When the point defect Au<sub>Hg</sub> in HgK<sub>2</sub>SiTe<sub>4</sub> (#121) (1 in 4) is calculated with MACE-MPA-0 (machine-learned potential), the energy of substitution is 0.46 eV.
We ran r2SCAN+SOC on the point defect In<sub>Al</sub> (site 2 of 4) in Al<sub>4</sub>Pt<sub>2</sub>WTi (#25) (1 in 16) (remark: doubtful: it includes the strain energy of another functional's geometry) and found that its energy of substitution is 1.35 eV.
We ran LDA on the point defect Zn<sub>Si</sub> in Ni<sub>2</sub>HfSi<sub>2</sub> (#139) (1 in 10) (remark: doubtful: it includes the strain energy of another functional's geometry) and found that its energy of substitution is 1.69 eV.
When S substituting for Te (3-fold site) in hexagonal Sb2Te (P-3m1) (1 in 12) is calculated with r2SCAN+D3(BJ), the energy of substitution is -0.12 eV.
When the point defect Sn<sub>Si</sub> in Ni<sub>6</sub>SiSb (#123) (1 in 4) is calculated with r2SCAN, the energy of substitution is 1.30 eV.
We ran MACE-MPA-0 (machine-learned potential) on As substituting for Sn (site 2 of 2) in ScRu4Sn3 (I4/mmm) (1 in 12) and found that its energy of substitution is 0.27 eV.
When the point defect Hf<sub>Sc</sub> in AlInSc<sub>2</sub>N<sub>4</sub> (#65) (1 in 8) is calculated with HSE06 (remark: doubtful: it includes the strain energy of another functional's geometry), the energy of substitution is 0.65 eV.
When the point defect I<sub>Te</sub> (next to 3 Ca and 3 Sr) in Ca<sub>2</sub>SrTe<sub>3</sub> (#164) (1 in 12) is calculated with HSE06 (remark: doubtful: it includes the strain energy of another functional's geometry), the energy of substitution is 1.22 eV.
When the point defect Ta<sub>Ca</sub> (14-fold site) in Ca<sub>5</sub>As<sub>3</sub> (#193) (1 in 20) is calculated with GAM (remark: doubtful: it includes the strain energy of another functional's geometry), the energy of substitution is 3.72 eV.
When the point defect Ga<sub>Sb</sub> in Sb<sub>2</sub>Se<sub>2</sub>Te (#166) (1 in 26) is calculated with rVV10, the energy of substitution is -0.20 eV.
We ran r2SCAN on the point defect Mn<sub>Ti</sub> in Ti<sub>2</sub>MgO<sub>4</sub> (#141) (1 in 8) and found that its energy of substitution is 1.74 eV.
We ran HSE06 on the point defect Al<sub>Si</sub> (9-fold site) in Pt<sub>2</sub>Y<sub>3</sub>Si<sub>3</sub> (#63) (1 in 18) and found that its energy of substitution is 0.99 eV.
When Ga substituting for B (9-fold site) in Ba2Pd5B4 (C2/m) (1 in 12) is calculated with HSE06 (remark: doubtful: it includes the strain energy of another functional's geometry), the energy of substitution is 0.78 eV.
When the point defect Ni<sub>Fe</sub> (site 2 of 3) in Co<sub>3</sub>Fe<sub>2</sub>Ge (#164) (1 in 12) is calculated with PBEsol, the energy of substitution is -0.03 eV.
We ran PBEsol on the point defect Te<sub>Sb</sub> (5-fold site) in a sheet of AuSb<sub>2</sub>S<sub>2</sub> (1 in 8) and found that its energy of substitution is 1.05 eV.
We ran r2SCAN on In substituting for Cd (next to 1 S and 3 Te) in CdZn3S3Te (P3m1) (1 in 6) and found that its energy of substitution is 0.99 eV.